CSi5 (C2/m), As on the C site (As_C), sublattice concentration 1/6 by PBE -> substitutional energy -0.72 eV